Simulation summary

- diamond cubic silicon, complex of a bismuth substitutional and a tellurium substitutional (Bi_Si–Te_Si), charge 0, spin 1/2, about C3v symmetry, nucleus: Bi with 3 Si at 2.62 to 2.63 Å and 1 Te at 3.21 Å, part of the defect, 3.99 Å from the atom with the most spin: DD-PBE0 on HSE06 geometries (remark: probably depends on the cell's size) spin-up minus spin-down electron count in the atom's Voronoi cell 0.010 electrons